[r2SCAN] CeRhPb (space group P6̄2m): total magnetic moment per atom = 0.00 Bohr magnetons per atom
[r2SCAN+rVV10] Rb3GdO3 (space group C2/m): total magnetic moment per atom = 0.00 Bohr magnetons per atom
[r2SCAN+U] Tl₄PaNp₃O₁₂ (space group R3̄): total magnetic moment per atom = 0.30 Bohr magnetons per atom
[r2SCAN] Ti₅FeSn₃ (space group Pbcm): total magnetic moment per atom = 0.00 Bohr magnetons per atom